formula & space group & system & theory & length of lattice vector a [angstrom] & lattice parameter b [angstrom] & unit-cell parameter c [angstrom] & density ρ [g/cm³] & mean nearest-neighbor separation [angstrom] & minimum distance from O to its nearest neighbors [angstrom] \\
\hline
GeN$_4$O$_2$Si$_2$Ti & P1 & uniaxially strained by +2.4% along [010] & DFT (PBEsol) & 5.060 & 5.558 & 5.403 & 3.280 & 1.722 & 1.651 \\